Computed values

Within GGA-PBEsol, RuNb3 [Pm-3n, cubic] (+1% uniaxial strain along [111], other dimensions held) is found to have a computed band-gap energy of 0.00 eV.

Within r²SCAN, La2Zr2O7 [C2/m] (+3% biaxial strain in the (001) plane) is found to have a computed band-gap energy of 4.50 eV.

Within HSE12s, MgLa2NiIn [P4/mmm] is found to have a computed band-gap energy of 0.00 eV.

Ga4Ca5Ge [P4/mmm, tetragonal] (on the lattice of Ca5Ga4Sn) was studied in HISS+SOC, where its computed band-gap energy equals 0.00 eV.